Formula	Symmetry	Functional	Bulk modulus B0 [GPa]
In2Pt2Mg3	R-3m	PET-OMat-S (machine-learned potential)	85